Simulation summary

formula; method; d(C_ads–Ru_surf), shortest [Å]; d(O_ads–Ru_surf), shortest [Å]; d_max(C-H) within the adsorbate [Å]; r_max(C–C), adsorbate-internal bonds [Å]; C-O bond length of the adsorbed species [Å]
CHCHCCH2O adsorbed on Ru(10-11); rev-vdW-DF2; 2.04; 2.07; 1.11; 1.51; 1.44